DFT results

MgNi3O6 [Cmmm]; r2SCAN; volume per atom: 9.1 Å3/atom